Calculated properties

At the r2SCAN+rVV10 level, Na3YBr6 (C2/m) shows an atomic volume of 30.0 Å³ per atom.

At the DFT (PBEsol) level, BaPdAg (P63/mmc, no. 194) shows an atomic volume of 26.4 Å³ per atom.

At the DFT (PBE) level, CaYPb (I4/mmm) shows an atomic volume of 32.4 Å³ per atom.

According to DFT (r2SCAN), Cs2Li2SiO4 (P-1, no. 2) has an atomic volume of 17.5 Å³ per atom.